Calculated properties

| Compound | Case | Functional | Remark | Result |
|---|---|---|---|---|
| amorphous SiO2 with 2.1 OSiMe3 and 2.1 OH per nm² | etch step (*O)3Si(OSi(CH3)3) + HCl(g) → (*O)2SiCl(OSi(CH3)3) + *OH (HCl breaking the Si-O back bond), at the Si that starts bonded to O at 1.59, O at 1.61, O at 1.65 and O at 1.65 Å, whose 1.65 Å bond breaks, 1.45 nm² cell | r²SCAN+rVV10 | one patch of a glass that a learned potential made; one site of one small amorphous model | zero-point correction to the activation barrier (from the adsorbed state) 0.04 eV; zero-point correction to the transition-state energy (relative to the separated reactants) 0.09 eV; zero-point correction to the adsorption energy before reaction 0.05 eV; zero-point correction to the reaction energy (from the separated reactants to the product) 0.11 eV |
| otherwise H-terminated Si(110) | reaction Si4H10(g) → Si2H5* + Si2H5* (dissociative adsorption) at two bonded surface atoms (bare Si and bare Si), surface supercell of 1.25 nm² | r²SCAN+rVV10 | crowded by its periodic images | zero-point correction to the activation barrier (from the adsorbed state) -0.05 eV; zero-point correction to the transition-state energy (relative to the separated reactants) -0.06 eV |